{"compound": "diamond cubic Si", "space_group": "Fd-3m", "system": "Se on Si's site next to interstitial H, charge 0, C3v symmetry, local vibrational mode: the highest of 2, mainly a stretch of Si-H", "method": "RPBE at r2SCAN's lattice", "vibrational wavenumber in the harmonic approximation using a cell with 64 sites and a single k point [cm⁻¹]": 1816}
{"compound": "bixbyite O3Y2", "system": "pair made of a Si-on-Y substitution and a vacant Y site (Si_Y–Va_Y), charge -2, C1 symmetry, local vibrational mode: the 4th highest of 4, mainly a stretch of O-Si", "method": "r2SCAN", "remark": "its lab check passed, but had no case like this", "harmonic frequency ω [cm⁻¹]": 743, "harmonic frequency with the defect's ²⁸Si replaced by ³⁰Si [cm⁻¹]": 739, "harmonic frequency ω with an O atom 1.69 Å away from the defect's Si labeled as ¹⁸O instead of ¹⁶O [cm⁻¹]": 722}
{"compound": "alpha-Al2O3", "space_group": "R-3c", "system": "pair made of a Mg-on-Al substitution and the H interstitial (Mg_Al–H_i), charge 0, C1 symmetry, local vibrational mode: the highest of 3, mainly a stretch of O-H", "method": "r2SCAN", "remark": "rough, as the stretch pulls hard on its neighbours", "harmonic frequency ω [cm⁻¹]": 3090, "harmonic vibrational frequency of the deuterated defect (H → D) [cm⁻¹]": 2254, "harmonic frequency ω with an O atom 1.00 Å away from the defect's H labeled as ¹⁸O instead of ¹⁶O [cm⁻¹]": 3079}
{"compound": "β-Si3N4(10-10) with 4.5 NH2 and 4.5 NH per nm²", "system": "band of the Si-N stretch of NH2 bonded to Si (mixed with the motion of the slab's own bonds; 3 modes per cell), 1.3 nm² cell", "method": "r2SCAN+rVV10", "remark": "such values missed their lab check in r2SCAN+rVV10", "intensity-weighted mean harmonic frequency [cm⁻¹]": 866, "ω_harm (D in place of H) [cm⁻¹]": 835}
{"compound": "OH-terminated α-cristobalite SiO2(101) with 4.9 single Si-OH groups per nm²", "system": "band of the O-H stretch of OH bonded to Si (3 modes per cell) at the reacting site before the step O-H* + Hf(OMe)4 → O-Hf(OMe)3* + MeOH, 1.6 nm² cell", "method": "PBEsol", "remark": "such values missed their lab check in r2SCAN+rVV10", "intensity-weighted mean harmonic frequency [cm⁻¹]": 3588}
{"compound": "4H-CSi", "space_group": "P6_3mc", "system": "pair made of a P-on-Si substitution and the O interstitial (P_Si–O_i), 4H polytype, charge +1, C1 symmetry, local vibrational mode: the highest of 3 found about its light atoms, an asymmetric C-O-Si stretch", "method": "RPBE at r2SCAN's lattice", "remark": "the defect has a further local mode, which wasn't calculated", "harmonic frequency ω [cm⁻¹]": 1248}
{"compound": "wurtzite GaN", "system": "N interstitial (N_i), charge +1, Cs symmetry, local vibrational mode: the highest of 2, mainly a stretch of N-N", "method": "r2SCAN", "harmonic frequency ω [cm⁻¹]": 1509, "ν̃_harm (¹⁴N → ¹⁵N at the defect's N) [cm⁻¹]": 1485, "ω_harm (¹⁴N → ¹⁵N at an N 1.26 Å from the defect N) [cm⁻¹]": 1484}
{"compound": "m-HfO2", "system": "pair made of a C-on-O substitution and the H interstitial (C_O–H_i), charge -1, at a 4-fold site of O, C1 symmetry, local vibrational mode: the 2nd highest of 2, a bend or wag of H across its bond to C", "method": "r2SCAN", "harmonic frequency ω [cm⁻¹]": 1101}